Si(100)-(2×1) with one OH and one H coadsorbed on each dimer in a non-alternating arrangement along the row, surface Si atom (bonded to H and 2 Si, and to F of the adsorbate; 1.5 Å below the adsorbate-free surface's top heavy atom) beside reacted SF6 (split into F4S (with no bond to the surface) and 2 × F (on Si)), adsorption density 0.85 nm⁻² | HSE06 ΔSCF on r²SCAN+rVV10 geometries (remark: its lab check passed, but had no case like this; other products may be lower) | core-level Si 2p3/2 binding energy (from the vacuum level of the adsorbate-free surface, calibrated to one measured line) 105.08 eV | core-level Si 2p3/2 binding-energy shift (relative to the substrate's own line) 1.39 eV
bare, unpassivated NiSi(010) (space group No. 62, Pnma setting, b shortest), surface Si atom (bonded to 4 Ni and Si, and to F of the adsorbate; 0.1 Å above the adsorbate-free surface's top heavy atom; one of 2 alike) beside reacted F2 (split into 2 × F (on Si)), adsorption density 0.89 nm⁻² | RPBE ΔSCF on r²SCAN+rVV10 geometries (remark: its lab check passed, but had no case like this; the thin slab distorts; the surface is metastable, as it has a lower form; other products may be lower) | core-level Si 2p3/2 binding energy (from the Fermi level, calibrated to one measured line) 100.07 eV | core-level Si 2p3/2 binding-energy shift (relative to the substrate's own line) 0.39 eV
α-cristobalite SiO2(101) with 4.9 Cl per nm² | r²SCAN ΔSCF on r²SCAN+rVV10 geometries (remark: its lab check passed, but had no case like this) | core-level Si 2p3/2 binding energy (interior line, about 5 Å deep, from the vacuum level, calibrated to one measured line) 109.04 eV | core-level O 1s binding energy (interior line, about 5 Å deep, from the vacuum level, calibrated to one measured line) 538.46 eV
amorphous Si₃N₄ (NH₂: 4.3 nm⁻², NH: 4.3 nm⁻²), surface Si atom (bonded to 4 N, and to F of the adsorbate; 1.7 Å below the adsorbate-free surface's top heavy atom) beside intact adsorbed WF6, adsorption density 0.86 nm⁻² | r²SCAN ΔSCF on r²SCAN+rVV10 geometries (remark: its lab check passed, but had no case like this; one small patch, and a learned potential made the glass; the surface is metastable, as it has a lower form; partly dissociated, with a bond stretched by over 18%) | core-level Si 2p3/2 binding energy (from the vacuum level of the adsorbate-free surface, calibrated to one measured line) 105.80 eV | core-level Si 2p3/2 binding-energy shift (relative to the substrate's own line) 0.56 eV | initial-state part of the Si 2p3/2 shift (relative to the substrate's own line) 0.54 eV | final-state (screening) part of the Si 2p3/2 shift (relative to the substrate's own line) 0.02 eV
clean Si-Co-Si trilayer-terminated CoSi₂(111), surface Si atom (bonded to 3 Co and 2 Si, and to N of the adsorbate; 0.1 Å above the adsorbate-free surface's top heavy atom) beside reacted SiH3(NMe2) (split into C2H8NSi (on Co and Si) and H (on Co and Si)), adsorption density 0.91 nm⁻² | RPBE ΔSCF on r²SCAN+rVV10 geometries (remark: its lab check passed, but had no case like this; other products may be lower) | core-level Si 2p3/2 binding energy (from the Fermi level, calibrated to one measured line) 99.63 eV | core-level Si 2p3/2 binding-energy shift (relative to the substrate's own line) 0.13 eV